surface reaction Ta(CH3)(NH)Cl(a) → Ta(CH3)(NH)(a) + Cl(a) on the N termination of ε-TaN(10-11) | optB88-vdW//rev-vdW-DF2 (remark: this method puts whole depositions too far uphill) | reaction energy (each species adsorbed separately): 0.24 eV
wurtzite ZnO, O vacancy next to an Ag dopant on a Zn site, overall spin moment 1 μB when the defect charge is 0, 0 μB when it is -1 | DD-r2SCAN (remark: one charge is never the lowest (negative U)) | transition level above valence band (0/-1): 2.11 eV | transition level below conduction band (0/-1): 1.24 eV
the reaction SiH4* → SiH3* + H* on Si-terminated CoSi2(111) precovered with 5.4 Co per nm², 1.12 nm² cell | harmonic transition-state theory on optB88-vdW//rev-vdW-DF2 (remark: the same calculation in rev-vdW-DF2 missed its lab check on clean surfaces' barriers; no saddle was found on the path) | log10 of the backward rate constant in s⁻¹ (300 °C, per site at unit coverages): 7.3 | log10 of the reaction probability per collision from the gas (300 °C): 0.0
Ta2AlC (P6_3/mmc, #194), La diffusing by the vacancy mechanism, replacing aluminum, with an aluminum-site vacancy as its partner | optB86b-vdW on r2SCAN geometries (remark: the same calculation in r2SCAN missed its lab check; an upper bound; diffusion in real samples may be far faster) | activation energy of diffusion with equilibrium vacancies (against bulk Al): 3.11 eV